Task: estimate the r2SCAN+D3(BJ) result for hexagonal Sb2Te in P-3m1 (+0.75% biaxial strain in the (10-10) plane).
Answer: lowest zone-centre optic mode frequency (negative when imaginary) 22.86 cm⁻¹

Q: What does r2SCAN give for As3In4N in P3m1 (at 4.5 GPa)?
A: The volume change is -5.870 %.

Q: What does r2SCAN give for Pb5Sn3 in R3m?
A: The formation energy per atom is 0.13 eV per atom.

Task: estimate the M06 result for S2Sc2Se in Immm (+1% uniaxial strain along [001]).
Answer: calculated smallest direct gap 3.256 eV

Task: estimate the PBEsol result for V4AlZn5 in P1.
Answer: θD from elastic constants 388.1 K

Task: estimate the BEEF-vdW result for Y2TeSe in R3m (remark: doubtful).
Answer: mean carrier speed at the Fermi energy 2.818 10⁵ m/s

Task: estimate the r2SCAN+rVV10 result for Sr2NiCuSb2 in P-6m2 (+2.4% biaxial strain in the (0001) plane, other dimensions held).
Answer: average DOS within approximately ±0.2 eV of the Fermi level 0.650 states/eV per atom, energy relative to the unstrained structure 15.65 meV per atom and average in-plane stress (tensile positive) 3.807 GPa

Task: estimate the HSE06 result for C3NbTi5 in P31m (remark: without LO-TO splitting).
Answer: ω_max(Γ) 675 cm⁻¹

Task: estimate the SevenNet-0+D3(BJ) (machine-learned potential) result for boron monosulfide (BS) in Fmm2.
Answer: lowest zone-centre optic mode frequency (negative when imaginary) 122.9 cm⁻¹

Task: estimate the PBEsol result for CaPdAlSi2 in I-4m2 (+1.2% biaxial strain in the (100) plane).
Answer: lowest zone-centre optic mode frequency (negative when imaginary) 91.37 cm⁻¹

Q: What does r2SCAN give for ReRh2 in Cmcm (+2% biaxial strain in the (010) plane, other dimensions held) (remark: without LO-TO splitting)?
A: The ω_max(Γ) is 230 cm⁻¹.

Task: estimate the HSE06 result for SSc2 in P6_3/mmc (on the lattice of Sc2Se).
Answer: average DOS within approximately ±0.2 eV of the Fermi level 1.191 states/eV per atom